First-principles data

compound; symmetry; case; functional; remark; result
CdAt2; -; neutral astatine vacancy defect (Vac(At)) in a sheet, 36 atoms per supercell; TPSS; doubtful; E_vac − E_F 3.66 eV
Fe2Al; -; (0001) film, about 10 Å thick ({111} on the underlying cubic axes), with Cr for the outermost Fe; PBEsol; -; net spin moment 1.55 Bohr magnetons per atom
Li-Yb-Pb compound LiYbPb; -; (11-20)-oriented slab, approx. thickness 10 Å, Au instead of the outermost Li; BEEF-vdW; -; E_vac − E_F 4.11 eV
Zr2NiSi3; Fmmm; -; r2SCAN; -; "unit-cell edge length a 7.401 angstrom; unit-cell parameter b 7.703 angstrom; lattice parameter c 13.33 angstrom"
BiAs3S6; P21/m; -; r²SCAN+D3(BJ); -; mean interlayer spacing ⟨d⟩ 9.261 angstrom
cesium mercury bromide Cs2HgBr; Cmcm; (001) surface plane, 10.3 Å thick; r²SCAN+SOC; doubtful: it includes the strain energy of another functional's geometry; surface energy 0.18 J/m²
alpha-germanium nitride; -; vanadium substitutional on germanium (site 2 of 2), 1 of 12 replaced; PBEsol; -; ΔE_sub -0.72 eV
Li2OsCl6; R-3; Ta substituting for Os, 1 in 4; PET-OMat-S (machine-learned potential); doubtful: it includes the strain energy of another functional's geometry; ΔE_sub -4.76 eV